Al4P3As (space group R3m), (11-20) surface, 3.9 Å film by HSE06+D3(BJ) => IP 6.44 eV